Relaxed structures from a DFT study of Mg at the Σ11 (113)[1-10] symmetric tilt grain boundary in fcc Rh

They can include metastable forms and reference structures, such as a clean host or a free molecule. Learned potentials proposed many of the starting structures, and made any amorphous part.

A bicrystal and its third vector (MgRh167), relaxed in r2SCAN:
168
Lattice="9.4061 4.4566 0 0 8.9132 0 0 0 27.7574" pbc="T T T"
Rh 1.343 3.24 0
Rh 4.029 3.24 0
Rh 6.717 3.239 0
Rh -0.001 7.697 0
Rh 2.686 7.697 0
Rh 5.373 7.697 0
Rh 8.061 7.696 0
Rh 1.342 5.671 1.268
Rh 4.03 5.672 1.268
Rh 6.718 5.671 1.268
Rh 9.404 5.67 1.268
Rh 2.686 10.128 1.268
Rh 5.374 10.127 1.268
Rh 8.061 10.128 1.268
Rh 0 3.653 2.322
Rh 2.686 3.654 2.325
Rh 5.373 3.653 2.322
Rh 1.341 8.11 2.325
Rh 4.031 8.11 2.325
Rh 6.717 8.111 2.327
Rh 8.061 12.567 2.326
Rh 1.343 1.632 3.507
Rh 2.686 6.088 3.508
Rh 5.375 6.087 3.507
Rh 8.061 6.089 3.509
Rh 4.03 10.545 3.507
Rh 6.718 10.546 3.509
Rh 9.404 10.544 3.507
Rh 1.342 4.054 4.645
Rh 4.03 4.054 4.645
Rh 6.718 4.056 4.645
Rh -0.001 8.511 4.644
Rh 2.686 8.511 4.643
Rh 5.373 8.511 4.644
Rh 8.061 8.512 4.645
Rh -0.001 2.032 5.79
Rh 2.686 2.03 5.792
Rh 1.343 6.487 5.789
Rh 4.029 6.487 5.789
Rh 6.717 6.488 5.79
Rh 5.372 10.945 5.79
Rh 8.061 10.945 5.79
Rh 2.686 4.462 6.936
Rh 5.374 4.462 6.935
Rh 8.065 4.463 6.94
Rh 1.343 8.919 6.934
Rh 4.029 8.919 6.934
Rh 6.713 8.92 6.94
Rh 9.404 8.918 6.935
Rh 1.341 2.438 8.084
Rh 4.031 2.438 8.084
Rh -0.001 6.895 8.077
Rh 2.686 6.894 8.082
Rh 5.372 6.894 8.077
Rh 8.059 6.896 8.083
Rh 6.719 11.353 8.084
Rh 1.339 4.87 9.225
Rh 4.032 4.87 9.225
Rh 6.717 4.869 9.227
Rh 9.395 4.871 9.216
Rh 2.686 9.33 9.226
Rh 5.382 9.327 9.216
Rh 8.061 9.325 9.227
Rh -0.001 2.842 10.371
Rh 2.686 2.828 10.379
Rh 5.372 2.842 10.371
Rh 1.347 7.296 10.366
Rh 4.024 7.296 10.366
Rh 6.711 7.291 10.374
Rh 8.066 11.748 10.373
Rh 1.334 0.813 11.535
Rh 2.686 5.246 11.533
Rh 5.379 5.287 11.539
Rh 8.065 5.277 11.547
Rh 4.037 9.727 11.535
Rh 6.712 9.734 11.547
Rh 9.398 9.743 11.539
Rh 1.344 3.266 12.611
Rh 4.027 3.267 12.612
Rh 6.717 3.257 12.609
Rh 0.013 7.725 12.611
Rh 2.686 7.677 12.607
Rh 5.359 7.726 12.611
Rh 8.06 7.713 12.609
Rh 1.33 5.677 13.877
Rh 4.041 5.677 13.877
Rh 6.702 5.686 13.877
Rh 9.359 5.702 13.877
Mg 2.685 10.077 13.878
Rh 8.074 10.143 13.877
Rh 5.417 10.158 13.878
Rh 1.344 3.266 15.146
Rh 4.026 3.265 15.146
Rh 6.717 3.256 15.148
Rh 0.012 7.725 15.146
Rh 5.358 7.725 15.146
Rh 8.059 7.713 15.148
Rh 2.685 7.676 15.151
Rh 1.334 0.814 16.221
Rh 2.685 5.247 16.223
Rh 5.379 5.287 16.217
Rh 8.065 5.278 16.209
Rh 4.037 9.727 16.22
Rh 6.712 9.735 16.209
Rh 9.398 9.744 16.217
Rh -0.001 2.842 17.385
Rh 2.686 2.828 17.377
Rh 5.372 2.842 17.385
Rh 1.346 7.296 17.391
Rh 4.025 7.296 17.391
Rh 6.711 7.291 17.383
Rh 8.066 11.748 17.383
Rh 1.339 4.869 18.532
Rh 4.032 4.869 18.533
Rh 6.717 4.868 18.53
Rh 9.395 4.869 18.542
Rh 2.686 9.328 18.531
Rh 5.382 9.326 18.541
Rh 8.061 9.324 18.53
Rh 1.341 2.438 19.672
Rh 4.031 2.438 19.672
Rh 2.685 6.894 19.674
Rh 5.372 6.895 19.68
Rh 8.058 6.896 19.673
Rh 6.719 11.353 19.673
Rh 9.405 11.351 19.68
Rh 2.686 4.461 20.821
Rh 5.374 4.461 20.822
Rh 8.064 4.463 20.817
Rh 1.343 8.919 20.823
Rh 4.029 8.919 20.823
Rh 6.713 8.92 20.817
Rh 9.403 8.918 20.822
Rh -0.001 2.031 21.968
Rh 2.686 2.029 21.966
Rh 1.343 6.486 21.968
Rh 4.029 6.486 21.968
Rh 6.717 6.488 21.967
Rh 5.372 10.945 21.968
Rh 8.061 10.944 21.967
Rh 1.342 4.055 23.112
Rh 4.03 4.055 23.112
Rh 6.717 4.056 23.111
Rh 2.686 8.512 23.114
Rh 5.373 8.512 23.113
Rh 8.06 8.513 23.111
Rh 9.405 12.969 23.113
Rh 8.06 6.089 24.249
Rh 6.717 10.545 24.249
Rh 1.342 1.632 24.251
Rh 2.686 6.087 24.251
Rh 5.374 6.087 24.251
Rh 4.029 10.545 24.251
Rh 9.403 10.544 24.251
Rh -0.001 3.652 25.435
Rh 2.686 3.653 25.433
Rh 5.373 3.652 25.435
Rh 1.341 8.109 25.433
Rh 4.031 8.109 25.433
Rh 6.717 8.109 25.432
Rh 8.061 12.566 25.431
Rh 1.342 5.671 26.49
Rh 4.03 5.672 26.49
Rh 6.718 5.671 26.489
Rh 9.404 5.67 26.49
Rh 2.686 10.128 26.49
Rh 5.374 10.127 26.49
Rh 8.061 10.128 26.489

A bicrystal and its third vector (MgRh71), relaxed in r2SCAN:
72
Lattice="4.0312 4.4566 0 -4.0312 4.4566 0 0 0.0002 27.7818" pbc="T T T"
Rh -1.344 3.242 0.001
Rh 1.344 3.236 0.001
Rh 0 7.692 0.001
Rh 0 1.212 1.267
Rh -1.344 5.671 1.269
Rh 1.344 5.668 1.267
Rh -2.687 3.65 2.324
Rh 0 3.65 2.324
Rh 2.687 3.651 2.329
Rh -1.344 1.628 3.508
Rh 1.343 1.628 3.509
Rh 0 6.084 3.509
Rh -1.344 4.052 4.644
Rh 1.345 4.052 4.647
Rh -0.001 8.509 4.647
Rh 0 2.027 5.791
Rh -1.344 6.484 5.791
Rh 1.343 6.483 5.791
Rh -2.687 4.458 6.935
Rh 0 4.458 6.935
Rh 2.688 4.459 6.949
Rh -1.344 2.437 8.086
Rh 1.345 2.433 8.083
Rh -0.001 6.889 8.083
Rh -0.008 0.407 9.216
Rh -1.344 4.865 9.225
Rh 1.351 4.864 9.216
Rh -0.006 2.841 10.377
Rh -1.344 7.271 10.395
Rh 1.35 7.298 10.377
Rh 2.688 5.248 11.536
Rh -2.688 5.28 11.533
Rh 0 5.28 11.533
Rh -1.344 3.206 12.616
Rh 1.34 3.28 12.623
Rh 0.004 7.737 12.623
Rh -0.015 1.236 13.892
Mg -1.344 5.615 13.892
Rh 1.359 5.693 13.892
Rh -1.344 3.206 15.168
Rh 1.34 3.28 15.161
Rh 0.004 7.737 15.161
Rh 2.687 5.249 16.248
Rh -2.688 5.28 16.25
Rh 0 5.28 16.25
Rh -0.006 2.841 17.406
Rh -1.344 7.271 17.389
Rh 1.35 7.298 17.406
Rh -0.008 0.407 18.567
Rh -1.344 4.865 18.559
Rh 1.351 4.864 18.567
Rh -1.344 2.437 19.698
Rh 1.345 2.433 19.7
Rh -0.001 6.89 19.7
Rh -2.687 4.458 20.849
Rh 0 4.458 20.849
Rh 2.688 4.459 20.835
Rh 0 2.027 21.992
Rh -1.344 6.484 21.993
Rh 1.343 6.483 21.992
Rh -1.344 4.052 23.139
Rh 1.345 4.052 23.136
Rh -0.001 8.509 23.136
Rh -1.344 1.629 24.275
Rh 1.344 1.628 24.275
Rh 0 6.084 24.275
Rh -2.687 3.65 25.46
Rh 0 3.65 25.46
Rh 2.688 3.651 25.455
Rh 0 1.212 26.517
Rh -1.344 5.671 26.515
Rh 1.344 5.668 26.517

A bicrystal and its third vector (MgRh23), relaxed in r2SCAN:
24
Lattice="2.6874 0 0 1.3437 4.4566 0 -0.0005 0 27.8389" pbc="T T T"
Rh 1.342 3.233 0
Rh 2.685 1.211 1.268
Rh 2.686 3.651 2.322
Rh 1.342 1.628 3.51
Rh 1.342 4.051 4.643
Rh 2.685 2.028 5.787
Rh 1.342 0.001 6.939
Rh 1.342 2.434 8.08
Rh 2.685 0.399 9.204
Rh 2.685 2.833 10.402
Rh 1.341 0.832 11.517
Rh 1.341 3.263 12.631
Mg 2.684 1.211 13.92
Rh 1.34 3.263 15.209
Rh 1.34 0.831 16.322
Rh 2.684 2.833 17.438
Rh 2.684 0.399 18.635
Rh 1.34 2.433 19.76
Rh 1.34 0 20.901
Rh 2.684 2.028 22.053
Rh 1.341 4.051 23.196
Rh 1.341 1.627 24.33
Rh 2.685 3.651 25.518
Rh 2.685 1.211 26.572
